formula, space group, case, method, remark, result
trigonal vanadium gold nitride V2Au3N, P-3m1, -, DFT (PBEsol), -, 300 K nanowire resistivity for a square cross section 8 nm on a side 22.2 μΩ·cm
monoclinic Sc3SiSe2, C2/m, -, r2SCAN meta-GGA, -, formation energy per atom -1.54 eV/atom
orthorhombic hafnium titanium vanadium oxide Hf2Ti2V2O13, Cmm2, gap: G0W0, "the Bethe-Salpeter equation (on r2SCAN's bands, from G0W0's gap)", -, calculated lowest dipole-allowed excitonic transition energy (using the G_0W_0 gap) 2.86 eV
trigonal LiLu4MgPt4Bi5, P3m1, -, r2SCAN meta-GGA, -, G 38 GPa; Young's modulus 99 GPa
tetragonal MoBO4, I4_1/amd, -, r2SCAN+U, -, G 134 GPa; Young's modulus 343 GPa
monoclinic lead bismuth selenide PbBiSe3, Cm, without spin polarization, r2SCAN+rVV10, -, mass density 7.63 g/cc; cohesive energy 3.14 eV/atom; N(E_F) 0.339 per eV per atom
orthorhombic zirconium beryllium boride Zr3BeB5, Amm2, -, r2SCAN meta-GGA, -, magnetization M 0.00 μ_B/atom
monoclinic silicon ditelluride, P2_1/c, temperature: 300, r2SCAN+rVV10, -, "κ_ph ∥ c (300 K, BTE, r2SCAN) 1.97 W/(m·K)"
rhombohedral PtAu4 intermetallic, R-3m, (01-18) surface plane, r2SCAN meta-GGA, -, vacuum work function 5.23 eV
BiCu2O4, C2/c, -, r2SCAN+U, -, bulk modulus B_0 155 GPa
ZnNi17O18(SeO3)2, R-3m, -, r2SCAN+U, the magnetic order is undecided, maximum atomic magnetic moment μ_max 1.67 μB; magnetic polarization J 0.15 T; energy advantage of parallel spin alignment over the best alternative arrangement -85 meV per magnetic atom
cubic nickelous nitrate, Pa-3, temperature: 300, r2SCAN+U, without scattering by spins, "phonon thermal conductivity κ_ph in the direction where it is highest, from the Boltzmann equation with r2SCAN+U at 300 K 2.08 W/(m·K); directionally averaged isotopically pure lattice thermal conductivity κ_lat at 300 K from the Boltzmann transport equation with r²SCAN+U 2.08 W/(m·K); a-axis lattice thermal conductivity κ_lat at 300 K (r2SCAN+U, phonon BTE) 2.08 W/(m·K); r2SCAN+U phonon thermal conductivity in the b direction at 300 K from the Boltzmann transport equation 2.08 W/(m·K); r²SCAN+U Boltzmann transport lattice thermal conductivity κ_lat along [001] at 300 K 2.08 W/(m·K)"
orthorhombic CaB2C14, Fmm2, (111) surface plane, r2SCAN meta-GGA, may be polar, specific surface energy 2.69 J m⁻²
tetragonal zinc silicon nitride, I-42d, temperature: 300, "Boltzmann equation in PET-MAD, on a structure that the potential relaxed and DFT didn't", -, "Tr(κ_L)/3 at 300 K (BTE, ML interatomic potential) 51.35 W/(m·K); κ_ph at 300 K along the most thermally conductive direction, from the BTE using a machine learning potential (MLP) 51.88 W/(m·K); κ_L along the lowest-κ direction at 300 K (MLIP, BTE) 51.08 W/(m·K); ratio of κ_L along the most conductive direction to that along the least conductive at 300 K (Boltzmann transport, ML interatomic potential) 1.02; mean phonon thermal conductivity κ_ph at 300 K for isotopically pure material (Boltzmann transport, machine-learned force field) 54.06 W/(m·K); mean frequency-normalised phonon linewidth at 300 K from MLIP-based Boltzmann transport 0.68 %"
Sn4Ge4SeS7, Pm, -, HSE06 hybrid DFT, -, calculated bandgap 1.40 eV
orthorhombic RuInGa2 intermetallic, Pmn2_1, "temperature: 300, bands: hse06, carriers: holes, doping: 19", "AMSET without the carriers' screening of phonons (r2SCAN's bands fitted to HSE06's, with spin-orbit coupling)", -, AMSET hole drift mobility at T = 300 K 206 cm² V⁻¹ s⁻¹; AMSET-calculated p-type mobility at 300 K along the axis with the second-highest mobility 170 cm² V⁻¹ s⁻¹; relative contribution of polar optical phonons to hole scattering in the pure crystal at 300 K 96 %; Fröhlich scattering rate for holes in the pristine material at 300 K 19.9 per ps; AMSET carrier mobility at a p-type doping level of 10¹⁹ cm⁻³ and T = 300 K 146 cm² V⁻¹ s⁻¹; AMSET electrical conductivity at 300 K for a hole concentration of 10¹⁹ cm⁻³ 234 S/cm